Relaxed structures from a DFT study of Ti on Ga's site at the perfect basal screw dislocation in GaN (P63mc)

They can include metastable forms and reference structures, such as a clean host or a free molecule. Learned potentials proposed many of the starting structures, and made any amorphous part.

The defect in the dipole's cell (Ga287N288Ti, net moment 1 μB), relaxed in r2SCAN:
576
Lattice="16.6421 -15.5336 1.5917 16.5744 15.5336 -1.592 0 0 12.7345" pbc="T T T"
N 23.265 7.439 -0.684
Ga 10.364 8.084 -0.627
N 12.205 7.451 -0.473
Ga 21.427 8.091 -0.511
N 21.435 10.043 -0.494
Ga 12.207 10.671 -0.49
N 21.418 4.867 -0.387
Ga 12.219 5.5 -0.414
N 17.736 7.458 -0.403
Ga 15.896 8.091 -0.396
N 15.899 10.042 -0.403
Ga 17.737 10.68 -0.397
N 15.903 4.864 -0.307
Ga 17.738 5.508 -0.314
N 17.733 12.631 -0.326
Ga 15.894 13.266 -0.304
N 12.204 2.262 -0.179
Ga 21.367 2.912 -0.187
N 17.721 2.274 -0.12
Ga 15.89 2.915 -0.136
N 15.925 -0.318 0.144
Ga 17.755 0.326 0.124
N 21.426 -0.338 0.228
Ga 12.239 0.317 0.184
N 3.861 2.274 0.204
N 25.945 2.27 0.246
Ga 29.744 2.914 0.171
N 17.767 -2.905 0.329
Ga 15.929 -2.268 0.303
Ga 23.231 0.331 0.338
N 12.245 -2.919 0.39
Ga 21.452 -2.28 0.429
N 10.428 -0.325 0.379
Ga 10.412 -2.269 0.532
N 23.296 -2.891 0.633
Ga 7.61 2.903 0.561
N 7.613 4.852 0.61
Ga 26.047 5.49 0.614
N 10.404 -5.501 0.65
Ga 23.308 -4.847 0.657
N 27.01 -5.497 0.937
Ga 6.7 -4.85 0.938
Ga 24.2 8.085 0.886
N 6.69 -2.895 0.964
N 24.217 4.847 0.996
Ga 9.444 5.49 0.965
N 9.43 7.443 0.951
Ga 27.014 -2.262 1.053
Ga 24.166 2.894 1.125
N 20.498 7.46 1.098
Ga 13.133 8.088 1.125
N 13.136 10.037 1.107
Ga 20.503 10.679 1.115
N 28.847 -2.913 1.196
Ga 4.854 -2.272 1.173
N 27.024 -0.311 1.2
N 9.393 2.248 1.246
N 13.146 4.859 1.202
Ga 20.494 5.512 1.205
N 14.974 7.454 1.196
Ga 18.659 8.095 1.182
N 18.663 10.045 1.187
Ga 14.974 10.676 1.19
Ga 6.645 0.349 1.315
N 18.658 4.871 1.286
Ga 14.981 5.503 1.271
N 14.972 12.626 1.272
Ga 18.658 13.267 1.274
N 4.838 -0.32 1.387
N 32.535 -0.318 1.445
Ga 28.841 0.319 1.394
N 20.441 2.268 1.437
Ga 13.134 2.912 1.404
Ga 1.147 0.328 1.474
N 14.967 2.27 1.472
Ga 18.628 2.921 1.46
N 15.001 -13.263 1.71
Ga 18.681 -12.612 1.745
N 18.674 -0.32 1.746
Ga 14.998 0.321 1.718
N 28.793 2.266 1.742
N 13.174 -0.323 1.791
Ga 20.497 0.331 1.77
Ga 4.795 2.925 1.836
N 18.699 -10.662 1.906
Ga 15.018 -10.03 1.911
N 15.007 -2.909 1.91
Ga 18.687 -2.269 1.916
Ga 26.964 2.914 1.885
N 13.183 -10.673 1.971
Ga 20.536 -10.021 1.995
N 15.009 -8.08 1.987
Ga 18.695 -7.44 2.006
N 18.696 -5.49 2.001
Ga 15.009 -4.858 1.993
N 20.524 -2.908 2.022
Ga 13.169 -2.272 1.956
N 24.281 -0.314 2.044
Ga 9.445 0.319 1.962
N 6.59 2.241 2.023
N 20.534 -8.073 2.094
Ga 13.17 -7.445 2.054
N 13.171 -5.497 2.073
Ga 20.536 -4.858 2.076
N 9.462 -8.092 2.225
N 9.463 -2.908 2.165
Ga 24.243 -2.259 2.239
N 26.995 4.851 2.16
Ga 6.664 5.489 2.192
Ga 24.235 -7.448 2.302
N 24.241 -5.493 2.27
Ga 9.471 -4.858 2.255
N 7.633 -5.495 2.508
Ga 26.079 -4.855 2.516
Ga 7.64 -2.257 2.545
N 23.266 7.443 2.5
N 26.069 -2.904 2.604
N 10.389 4.85 2.598
Ga 23.267 5.491 2.601
Ga 10.365 8.083 2.557
N 12.206 7.45 2.71
Ga 21.429 8.092 2.674
N 21.435 10.044 2.69
Ga 12.209 10.669 2.693
N 3.921 -2.902 2.764
Ga 29.776 -2.27 2.813
N 7.686 -0.313 2.756
Ga 26.046 0.323 2.807
N 23.182 2.239 2.827
Ga 10.378 2.907 2.836
N 21.427 4.874 2.793
Ga 12.22 5.5 2.77
N 17.736 7.459 2.782
Ga 15.896 8.092 2.788
N 15.899 10.042 2.78
Ga 17.738 10.68 2.787
N 15.902 4.865 2.878
Ga 17.737 5.509 2.872
N 17.734 12.631 2.858
Ga 15.895 13.266 2.879
N 2.077 -0.316 3.04
N 29.78 -0.32 2.97
Ga 3.902 0.338 3.027
N 12.205 2.263 3.006
Ga 21.387 2.922 2.979
Ga 31.606 0.322 3.053
N 17.714 2.274 3.074
Ga 15.886 2.915 3.052
N 17.757 -13.26 3.313
Ga 15.927 -12.618 3.317
N 15.922 -0.319 3.329
Ga 17.75 0.327 3.312
Ga 29.737 2.913 3.348
N 21.439 -0.324 3.408
Ga 12.24 0.317 3.368
N 3.861 2.274 3.387
N 15.94 -10.669 3.488
Ga 17.775 -10.025 3.503
N 17.765 -2.905 3.516
Ga 15.927 -2.268 3.487
Ga 23.248 0.343 3.497
N 25.994 2.255 3.485
N 21.464 -10.658 3.589
Ga 12.253 -10.033 3.586
N 17.772 -8.076 3.591
Ga 15.932 -7.442 3.58
N 15.933 -5.493 3.586
Ga 17.771 -4.854 3.584
N 12.245 -2.918 3.574
Ga 21.457 -2.274 3.612
N 10.428 -0.325 3.563
N 12.24 -8.083 3.651
Ga 21.465 -7.443 3.702
N 21.468 -5.491 3.684
Ga 12.244 -4.865 3.67
Ga 10.412 -2.269 3.716
Ga 7.61 2.903 3.744
Ga 10.399 -7.451 3.804
N 10.404 -5.499 3.833
Ga 23.307 -4.85 3.842
N 23.295 -2.896 3.819
N 7.613 4.852 3.794
Ga 26.052 5.491 3.8
N 23.302 -8.091 3.872
N 27.011 -5.499 4.12
Ga 6.7 -4.849 4.122
N 6.69 -2.894 4.147
Ga 9.444 5.49 4.149
N 9.431 7.442 4.135
Ga 24.202 8.086 4.069
Ga 27.018 -2.268 4.236
N 24.225 4.854 4.178
Ga 24.218 2.904 4.267
N 20.499 7.461 4.281
Ga 13.134 8.086 4.309
N 13.137 10.035 4.29
Ga 20.504 10.679 4.299
N 28.852 -2.916 4.379
Ga 4.854 -2.271 4.357
N 27.035 -0.322 4.381
N 9.393 2.248 4.43
N 13.147 4.859 4.387
Ga 20.501 5.513 4.387
N 14.974 7.453 4.38
Ga 18.66 8.095 4.366
N 18.663 10.045 4.37
Ga 14.975 10.675 4.374
Ga 6.644 0.349 4.499
N 18.664 4.871 4.469
Ga 14.981 5.503 4.456
N 14.975 12.624 4.456
Ga 18.658 13.267 4.458
N 4.838 -0.32 4.571
N 32.536 -0.318 4.627
Ga 28.848 0.317 4.578
N 20.466 2.274 4.611
Ga 13.135 2.912 4.59
Ga 18.644 2.921 4.64
Ga 1.149 0.328 4.656
N 14.968 2.271 4.66
N 14.997 -13.262 4.889
Ga 18.681 -12.612 4.927
N 18.682 -0.317 4.928
Ga 14.998 0.322 4.904
N 28.819 2.262 4.931
N 13.174 -0.323 4.976
Ga 20.507 0.337 4.952
Ga 4.795 2.925 5.019
N 18.699 -10.662 5.089
Ga 15.016 -10.03 5.093
N 15.007 -2.909 5.095
Ga 13.169 -2.272 5.14
Ga 18.69 -2.267 5.099
Ga 9.445 0.319 5.145
Ga 26.996 2.912 5.083
N 13.181 -10.674 5.152
Ga 20.536 -10.021 5.179
N 15.009 -8.08 5.171
Ga 13.169 -7.446 5.236
Ga 18.695 -7.439 5.19
N 18.697 -5.489 5.184
Ga 15.009 -4.858 5.177
N 20.528 -2.903 5.205
N 24.291 -0.311 5.218
N 6.59 2.241 5.206
N 20.534 -8.073 5.278
N 13.171 -5.498 5.256
Ga 20.538 -4.855 5.26
N 9.463 -2.907 5.349
N 27.004 4.854 5.345
N 9.464 -8.09 5.41
Ga 9.472 -4.857 5.439
Ga 24.246 -2.257 5.419
Ga 6.664 5.489 5.375
Ga 24.235 -7.45 5.485
N 24.241 -5.495 5.454
N 7.634 -5.493 5.692
Ga 26.079 -4.858 5.699
Ga 7.64 -2.257 5.729
N 23.268 7.445 5.683
Ga 10.365 8.083 5.741
N 26.07 -2.909 5.786
N 10.388 4.85 5.782
Ga 23.276 5.49 5.781
N 3.921 -2.902 5.948
N 7.686 -0.313 5.94
N 12.206 7.45 5.894
Ga 21.432 8.091 5.857
N 21.435 10.044 5.874
Ga 12.21 10.667 5.877
Ga 29.779 -2.274 5.997
Ga 26.059 0.325 5.98
N 23.209 2.247 5.985
Ga 10.377 2.907 6.02
N 21.434 4.877 5.975
Ga 12.219 5.5 5.954
N 17.737 7.457 5.965
Ga 15.897 8.091 5.972
N 15.899 10.041 5.965
Ga 17.738 10.68 5.971
N 17.734 12.63 6.042
N 15.906 4.864 6.062
Ga 17.742 5.507 6.055
Ga 15.895 13.265 6.064
N 2.077 -0.316 6.224
N 29.787 -0.325 6.153
Ga 3.901 0.338 6.211
Ga 31.611 0.321 6.236
N 12.203 2.262 6.19
Ga 15.897 2.915 6.236
Ga 21.413 2.927 6.157
N 17.731 2.275 6.258
N 17.758 -13.26 6.495
Ga 15.927 -12.618 6.496
N 15.928 -0.317 6.513
Ga 17.757 0.328 6.495
Ga 29.756 2.913 6.531
N 21.448 -0.318 6.588
Ga 12.239 0.317 6.553
N 3.861 2.274 6.57
N 15.94 -10.669 6.67
Ga 17.775 -10.025 6.686
N 17.768 -2.902 6.699
Ga 15.929 -2.267 6.671
N 10.428 -0.325 6.747
Ga 23.259 0.353 6.669
N 26.019 2.251 6.664
N 21.464 -10.658 6.772
Ga 12.258 -10.031 6.77
N 12.242 -8.081 6.835
N 17.772 -8.075 6.774
Ga 15.932 -7.442 6.763
N 15.934 -5.492 6.77
Ga 17.773 -4.853 6.768
N 12.245 -2.918 6.758
Ga 21.462 -2.268 6.794
Ga 21.466 -7.442 6.885
N 21.469 -5.489 6.867
Ga 12.244 -4.865 6.854
Ga 10.412 -2.269 6.9
Ga 7.61 2.903 6.928
Ga 10.401 -7.45 6.988
N 10.404 -5.499 7.017
Ga 23.308 -4.848 7.024
N 23.298 -2.894 7
N 7.613 4.852 6.978
Ga 26.058 5.489 6.983
N 23.302 -8.091 7.056
N 27.011 -5.499 7.305
Ga 6.7 -4.849 7.306
N 6.69 -2.894 7.331
Ga 9.443 5.49 7.333
N 9.43 7.443 7.319
Ga 24.204 8.086 7.251
Ga 27.021 -2.274 7.416
Ga 24.249 2.9 7.447
N 24.231 4.856 7.358
Ga 4.853 -2.271 7.54
N 20.5 7.46 7.464
Ga 13.134 8.086 7.493
Ga 18.661 8.094 7.549
N 13.137 10.034 7.475
Ga 20.504 10.679 7.482
N 28.855 -2.92 7.563
N 27.044 -0.333 7.554
N 9.392 2.248 7.613
N 13.147 4.86 7.57
Ga 14.982 5.502 7.638
Ga 20.504 5.511 7.569
N 14.974 7.453 7.563
N 18.663 10.045 7.554
Ga 14.975 10.674 7.558
N 14.974 12.624 7.641
Ga 18.658 13.267 7.642
Ga 6.644 0.349 7.683
N 18.669 4.87 7.653
N 4.837 -0.32 7.754
N 32.536 -0.319 7.813
Ga 1.149 0.327 7.841
Ga 28.856 0.312 7.758
N 14.969 2.271 7.839
N 20.498 2.28 7.801
Ga 13.136 2.912 7.772
Ga 18.664 2.92 7.826
N 15.011 -13.264 8.073
Ga 18.68 -12.612 8.11
N 18.691 -0.313 8.111
Ga 14.999 0.322 8.086
Ga 20.518 0.342 8.135
N 28.842 2.257 8.109
N 13.175 -0.323 8.159
Ga 4.794 2.925 8.203
N 13.186 -10.674 8.336
N 18.699 -10.662 8.272
Ga 15.019 -10.03 8.276
N 15.008 -2.908 8.278
Ga 13.17 -2.272 8.323
Ga 18.694 -2.264 8.282
Ga 9.444 0.319 8.329
Ga 27.02 2.895 8.256
Ga 20.535 -10.021 8.362
N 15.01 -8.08 8.354
Ga 13.17 -7.446 8.421
Ga 18.696 -7.438 8.373
N 13.172 -5.498 8.44
N 18.699 -5.487 8.368
Ga 15.009 -4.858 8.36
Ga 20.539 -4.851 8.443
N 20.532 -2.898 8.388
N 24.284 -0.304 8.401
N 6.589 2.241 8.39
N 20.535 -8.073 8.461
N 9.463 -2.907 8.533
N 27.007 4.842 8.528
N 9.467 -8.091 8.594
N 24.241 -5.493 8.638
Ga 9.472 -4.857 8.623
Ga 24.244 -2.251 8.601
Ga 6.663 5.489 8.559
Ga 24.235 -7.448 8.669
N 7.635 -5.493 8.875
Ga 26.078 -4.855 8.883
Ga 7.64 -2.257 8.913
N 23.267 7.447 8.863
Ga 10.364 8.084 8.924
N 26.069 -2.904 8.969
N 10.388 4.851 8.965
Ga 23.272 5.493 8.954
Ga 21.431 8.092 9.04
N 3.921 -2.902 9.132
N 7.686 -0.313 9.123
Ga 26.069 0.319 9.141
Ga 12.219 5.5 9.137
N 12.205 7.451 9.078
N 17.737 7.457 9.148
N 15.899 10.041 9.149
N 21.435 10.045 9.058
Ga 12.208 10.669 9.061
Ga 29.777 -2.275 9.181
N 23.281 2.3 9.227
Ga 10.378 2.907 9.203
N 15.905 4.864 9.244
N 21.435 4.877 9.16
Ga 17.741 5.507 9.236
Ga 15.897 8.091 9.155
Ga 17.738 10.68 9.154
N 17.734 12.63 9.226
Ga 15.894 13.265 9.248
N 29.783 -0.325 9.341
N 2.077 -0.316 9.409
Ga 3.901 0.338 9.395
Ga 31.609 0.32 9.422
N 12.204 2.262 9.372
N 17.727 2.274 9.431
Ga 15.895 2.915 9.415
Ga 21.442 2.928 9.359
N 17.761 -13.26 9.68
Ga 15.931 -12.619 9.683
N 15.929 -0.318 9.695
Ga 12.239 0.317 9.735
Ga 17.758 0.328 9.676
Ga 29.756 2.911 9.718
N 21.46 -0.307 9.774
N 26.045 2.225 9.809
N 3.861 2.274 9.755
N 15.941 -10.669 9.855
Ga 17.776 -10.025 9.87
Ga 15.933 -7.441 9.946
N 12.245 -2.918 9.941
N 17.768 -2.902 9.88
Ga 15.929 -2.267 9.854
N 10.428 -0.325 9.93
Ga 23.271 0.362 9.866
N 21.464 -10.658 9.956
Ga 12.26 -10.034 9.954
N 12.243 -8.083 10.019
N 17.773 -8.076 9.957
N 15.934 -5.492 9.953
N 21.471 -5.489 10.049
Ga 12.244 -4.864 10.037
Ga 17.773 -4.853 9.95
Ga 21.465 -2.264 9.978
Ga 21.466 -7.442 10.068
Ga 10.412 -2.269 10.083
Ga 7.61 2.903 10.112
N 23.302 -8.091 10.239
Ga 10.402 -7.45 10.171
N 10.405 -5.499 10.202
Ga 23.309 -4.846 10.208
N 23.3 -2.89 10.185
N 7.613 4.853 10.161
Ga 26.056 5.487 10.158
Ga 24.201 8.081 10.434
N 27.01 -5.497 10.489
Ga 6.7 -4.85 10.49
N 6.69 -2.895 10.515
N 24.211 4.851 10.535
Ga 9.443 5.49 10.516
N 9.43 7.443 10.502
Ga 27.017 -2.268 10.603
N 20.499 7.459 10.647
N 28.851 -2.918 10.747
Ga 4.854 -2.272 10.724
N 27.03 -0.327 10.75
N 14.974 7.453 10.747
Ga 13.133 8.087 10.676
Ga 18.66 8.094 10.733
N 13.136 10.036 10.659
N 18.663 10.045 10.738
Ga 14.974 10.675 10.741
Ga 20.504 10.679 10.665
N 9.392 2.248 10.797
Ti 24.321 2.88 10.791
N 13.147 4.86 10.753
N 18.663 4.871 10.835
Ga 14.981 5.503 10.821
Ga 20.5 5.509 10.751
N 14.972 12.625 10.824
Ga 18.658 13.267 10.825
N 4.838 -0.32 10.938
Ga 6.644 0.349 10.866
Ga 28.843 0.313 10.944
N 32.535 -0.319 10.998
Ga 1.148 0.327 11.026
N 14.968 2.27 11.02
N 20.47 2.273 10.969
Ga 13.135 2.912 10.954
Ga 18.647 2.92 11.001
N 15.011 -13.265 11.261
Ga 18.681 -12.613 11.296
N 13.174 -0.323 11.342
N 18.686 -0.317 11.293
Ga 14.999 0.322 11.268
Ga 20.512 0.336 11.319
N 28.824 2.261 11.298
Ga 4.795 2.925 11.387
Ga 27.014 2.922 11.421
N 13.187 -10.675 11.522
N 18.699 -10.662 11.456
Ga 15.02 -10.03 11.461
Ga 20.536 -10.021 11.546
N 15.011 -8.08 11.538
Ga 15.01 -4.858 11.543
N 15.008 -2.909 11.46
Ga 13.17 -2.272 11.507
Ga 18.692 -2.267 11.465
Ga 9.445 0.319 11.513
N 20.535 -8.073 11.645
Ga 13.171 -7.445 11.603
Ga 18.695 -7.439 11.557
N 13.172 -5.497 11.623
N 18.697 -5.489 11.551
Ga 20.538 -4.855 11.624
N 20.529 -2.904 11.565
N 24.278 -0.292 11.598
N 6.59 2.241 11.574
N 9.462 -2.908 11.716
N 27.006 4.862 11.711
Ga 6.664 5.489 11.742
N 9.465 -8.094 11.775
N 24.241 -5.493 11.821
Ga 9.471 -4.858 11.807
Ga 24.244 -2.249 11.786
Ga 24.235 -7.448 11.852
N 7.634 -5.497 12.06
Ga 26.077 -4.854 12.067
Ga 7.64 -2.257 12.096
N 10.388 4.85 12.149
N 26.066 -2.902 12.156
Ga 23.252 5.49 12.155
N 3.921 -2.902 12.316
N 7.686 -0.313 12.307
Ga 26.05 0.321 12.346
Ga 29.775 -2.271 12.365
N 23.128 2.197 12.445
Ga 10.378 2.907 12.386
N 29.779 -0.321 12.525
N 2.077 -0.316 12.592
Ga 3.901 0.338 12.578
Ga 31.605 0.321 12.605
N 17.759 -13.26 12.865
Ga 15.929 -12.619 12.87
N 15.941 -10.669 13.04
N 21.464 -10.658 13.14
Ga 12.262 -10.026 13.137
Ga 17.776 -10.026 13.054
N 17.772 -8.076 13.141
Ga 15.932 -7.442 13.13
N 15.933 -5.493 13.137
Ga 17.772 -4.854 13.134
N 12.243 -8.078 13.202
N 21.469 -5.489 13.233
Ga 12.244 -4.866 13.221
Ga 21.465 -7.442 13.252
N 23.302 -8.09 13.423
Ga 10.4 -7.453 13.355
